Simulation summary

hydroxylated (-111) surface of monoclinic HfO2 (2.3 terminal OH/nm², 2.3 bridging OH/nm², 2.3 H2O/nm²), O atom (in C5HF6O2; bonded to C, and to Hf of the surface) of reacted hexafluoroacetylacetone (enol) (split into C5HF6O2 (on Hf) and H (on O)), adsorbed at an areal density of 0.76/nm²; HSE06 ΔSCF on r2SCAN+rVV10 geometries (remark: its lab check passed, but had no case like this; other products may be lower); O 1s core ionization energy (relative to the vacuum level of the surface with no adsorbate, calibrated using one experimental peak): 536.92 eV; O 1s core-level shift with respect to the substrate line: 2.19 eV
the reaction Ru(C2H5)Cp(CO)2* → Ru(C2H5)(CO)2* + (Cp)* on Ru(0001) precovered with 1.9 (Cp) per nm², 1.59 nm² cell; rev-vdW-DF2 (remark: DFT didn't follow the whole path); r(Ru···C) of the scissile bond in the transition structure: 2.20 Å; TS imaginary mode frequency with a frozen slab (absolute value): 55 cm^-1; net charge on the adsorbate at the saddle point (Bader partitioning): -1.21 e; ZPE correction to Ea,fwd: -0.11 eV
low-density amorphous InGaZnO4 (4.75 g/cm³), Ga atom (neighbours O at 1.85, 1.87 and 1.90 Å; nearest metal Ga at 3.23 Å; 2.91 Å from the defect) with the most spin in its sphere at an O vacancy holding one H (charge 0; as H on metal; the missing O was bonded to 2 In, 1 Ga and 1 Zn; nearest metals In at 1.9 Å, In at 2.5 Å, Zn at 2.6 Å, Ga at 2.9 Å and Zn at 3.4 Å); r2SCAN (remark: a learned potential made the glass; it may ionize in a larger cell; this form is never the stable one in HSE06); s contribution to the local spin moment in the PAW sphere: 0.127 electrons; p contribution to the atom's net spin in its projector augmented-wave (PAW) sphere: 0.079 electrons; local d spin magnetization in the PAW sphere: 0.005 electrons
amorphous oxide of Ga and Zn in the atomic ratio 1:1, O atom (neighbours Ga at 1.91 Å (which has 5 O), Zn at 2.01 Å (5 O), Zn at 2.06 Å (4 O), Zn at 2.07 Å (4 O); 2.72 Å from the defect) at an O vacancy (charge 0; the missing O was bonded to 2 Ga and 1 Zn; nearest metals Ga at 1.5 Å, Ga at 1.6 Å, Zn at 2.3 Å, Zn at 3.3 Å and Ga at 3.6 Å); LAK ΔSCF on r2SCAN geometries (remark: not checked against measurements; a learned potential made the glass); O 1s XPS binding energy shift vs. the mean over O atoms in the defect-free film: -0.47 eV
F-terminated α-Al2O3(0001) (10.2 F/nm²), ligand transfer F* + Al(CH3)3 → CH3* + AlF(CH3)2, which hands CH3 to a top Al atom (originally bonded to 2 O and 2 F; already with 2 CH3 in place of as many F), simulation cell with a 1.37 nm² cross-section parallel to the surface; r2SCAN+rVV10 (remark: not checked against measurements; a state may be metastable; the starting surface has a lower form); ΔE (separated reactants → separated products, most stable surface structure found): 1.21 eV
polar orthorhombic (Pca21) HfO2 with Sr on 6.25% of the cation sites and compensating vacancies on 3.12% of the O sites, (111) film at -2% biaxial strain, one quasi-random Hf30Sr2O62 cell, uniform polarization reversal with oxygen crossing the cation planes, through Pbcm; r2SCAN+rVV10 (remark: not checked against measurements); ΔEsw (switching barrier): 129.3 meV per formula unit; E_reversed − E_initial (dopants fixed in place): -0.7 meV per formula unit; half of the polarisation reversal 2P_s along the c-axis: 62.3 μC/cm2; spontaneous polarization along the film normal: 37.1 μC/cm2
Si(110) with a monolayer of H (one on each outermost Si atom), etch step (*Si)(*SiH)2Si• + CH2F2(g) → (*Si)(*SiH)2SiF + CH2F(g) (the dangling bond taking F from CH2F2), computational cell spanning 1.25 nm² in the surface plane; transition-state theory on HSE06-D3(BJ)//r2SCAN+rVV10 (remark: this method missed its lab check on barriers; semilocal DFT tends to lower or remove radicals' barriers); log10(r/s⁻¹) for barrier crossing per vacant site from the gas at 1 Torr and 25 °C: -14.9; log10(r/s⁻¹) for barrier crossing per vacant site from the gas at 1 Torr and 250 °C: -7.2; log10(r/s⁻¹) for barrier crossing per vacant site from the gas at 1 Torr and 600 °C: -2.9; log₁₀[k(25 °C)/s⁻¹] for reaction from the adsorbed complex: -6.6
gas-phase dissociative ionization e⁻ + BMe2(OCH2CF3) → BMe(OCH2CF3)⁺ + CH3 + 2 e⁻; CCSD(T)//ωB97X-D3(BJ) (remark: not checked against measurements); thermodynamic energy threshold E_thr at 0 K: 10.56 eV
amorphous Ga-Zn oxide (Ga:Zn = 5:1), O atom (bonded to 3 Ga; 3.11 Å from the defect) at interstitial H (charge -1; as a hydroxyl; nearest metals Ga at 2.3 Å, Ga at 2.5 Å, Ga at 2.6 Å, Zn at 2.7 Å and Ga at 2.9 Å); HSE06 on r2SCAN geometries (remark: such values missed their lab check; a learned potential made the glass; metals trap two of the electrons); ¹⁷O quadrupolar coupling constant C_Q: 5.97 MHz
boundary diffusion of the substitutional-Ti/Ni-site-vacancy pair along the Σ3 (111) symmetric tilt boundary with [1-10] tilt axis in CsCl-type NiAl; r2SCAN (remark: not checked against measurements; the defect's lowest form includes an antisite, and might come apart; a path might leave an antisite behind; a lower path may exist); [1-10] migration barrier: 2.57 eV; [11-2] migration barrier: 2.57 eV; lowest activation energy for migration along the boundary minus that in the bulk: -0.30 eV; migration barrier in the easiest direction minus the bulk's, plus the segregation energy: -1.56 eV
BN [F-43m, No. 216], manganese at the boron position, net spin moment: 4 μB for charge 0, 5 μB for charge -1; r2SCAN + one-dimensional multiphonon theory with HSE06 coupling (remark: other routes probably dominate; such values missed their lab check badly, and real capture can be far faster); σn (direct multiphonon, 300 K, q = 0): 1.3e-21 cm²
one H atom on free-standing monolayer 1H-WSe2 with one Se vacancy in the upper face, where it lands from below; r2SCAN+rVV10; magnitude of the largest atomic moment opposing the main one, in its PAW sphere: 0.10 μB; largest absolute atomic moment inside the PAW augmentation sphere: 0.44 μB
adsorbate-free Pt (111) facet, O atom (bonded to C, and to Pt of the surface; accepting an H bond from O) of intact adsorbed hexafluoroacetylacetone (enol), adsorbed at an areal density of 0.94/nm²; PBEsol ΔSCF on r2SCAN+rVV10 geometries (remark: its lab check passed, but had no case like this); O 1s core-level binding energy relative to EF (calibrated against one experimental peak): 530.42 eV
amorphous oxide of In and Zn in the atomic ratio 1:5, O atom (bonded to 1 In and 3 Zn; 3.91 Å from the defect) at interstitial H (charge +1; as a hydroxyl; nearest metals Zn at 2.3 Å, Zn at 2.4 Å, Zn at 2.6 Å, Zn at 2.7 Å and Zn at 2.8 Å); r2SCAN (remark: such values missed their lab check; a learned potential made the glass; includes a lasting rearrangement of the glass); ¹⁷O quadrupolar coupling constant C_Q: -3.05 MHz; asymmetry parameter η of the electric field gradient tensor: 0.86
short-circuited Pt(111)/Hf0.5Zr0.5O2(111)/Pt(111) capacitor with the film in the ferroelectric Pca2_1 phase, 6 cation planes thick, ordered alloy, fcc Pt strained to fit the film, abrupt single-domain model, polarization counted from cubic fluorite, polarized from bottom to top, with one O vacancy just under cation plane 3 from the bottom (by its place in the cubic fluorite), on a site that is fourfold in the bulk, one per 45 Å², neutral cell, planes counted from the interface that the polarization points away from; r2SCAN+rVV10 (remark: not checked against measurements; an electrode reconstructed); out-of-plane component of the cation–anion relative polar displacement for cation layer 1: -0.25 Å; out-of-plane component of the cation–anion relative polar displacement for cation layer 2: -0.18 Å; out-of-plane component of the cation–anion relative polar displacement for cation layer 3: 0.03 Å; out-of-plane component of the cation–anion relative polar displacement for cation layer 4: 0.12 Å; out-of-plane component of the cation–anion relative polar displacement for cation layer 5: 0.15 Å; out-of-plane component of the cation–anion relative polar displacement for cation layer 6: 0.21 Å
bare Si0.5Ge0.5(100) in the p(2×2) buckled-dimer reconstruction, B atom (in BF2; bonded to 2 F, and to Ge of the surface) of reacted BF3 (split into BF2 (on Ge) and F (on Si)), adsorbed at an areal density of 0.82/nm²; r2SCAN ΔSCF on r2SCAN+rVV10 geometries (remark: not checked against measurements; one random arrangement of the alloy; other products may be lower; less sure, as electrons probably drifted into a level that the hole pulls down); ΔEB(B 1s) relative to B bound to 3 F in BF3(g): -5.39 eV; B 1s core-level shift minus its initial-state part, relative to B bonded to 3 F in gas-phase BF3: -4.35 eV